Calculations on Tm₂Au₂Sn in P4₂/mnm, No. 136 with phonons alone in r²SCAN, at 300 K yield a r2SCAN electron mean free path at 300 K of 10.2 nm. Calculations on La₃N₂F₃ in C2/m, No. 12 with r²SCANh yield a calculated band gap Eg of 1.98 eV. Calculations on Ag₂Nb₃S₅F in P6₃cm, No. 185 with HSE06 hybrid DFT yield a calculated band gap Eg of 0.74 eV. With perturbation theory for the dielectric response (r²SCAN), we obtain for Ba₈InGaSb₆O₂₄ in I4̄m2, No. 119 a high-frequency dielectric constant ε∞ used in the polaron model of 5.84. Calculations on Ba3SnS4 in R3m with TASK yield a calculated difference between the minimum direct gap and the fundamental gap with the TASK functional of 0.00 eV. Calculations on pyrite-type magnesium ditelluride in Pa3̄, No. 205 with HSE06 hybrid DFT yield a calculated minimum direct energy gap of 1.89 eV. Calculations on CuCd in Pm-3m with r²SCAN+rVV10, from the Fermi surface yield a mean free-carrier plasma frequency ωpl of 9.50 eV. Calculations on potassium uranate in I4/mmm, No. 139 with HSE06 hybrid DFT yield a calculated band gap Eg of 3.98 eV. With r²SCAN+rVV10, we obtain for Na₂SbAsSe₄ in P1̄, No. 2 a rigidity modulus of 12 GPa and an E-modulus of 29 GPa. Calculations on Cs2ZnSnTe4 in I-42m with r²SCAN+rVV10 yield a cell volume per atom of 37.5 Å³ per atom. With r2SCAN meta-GGA, we obtain for Cu₂GaBS₄ in Pna2₁, No. 33 (temperature: 300) a c-axis lattice thermal conductivity at 300 K from the Boltzmann transport equation with r2SCAN of 7.71 W/(m K). Calculations on Ta4MoReN4 in Cmmm with r2SCAN meta-GGA yield a calculated band gap Eg of 0.00 eV.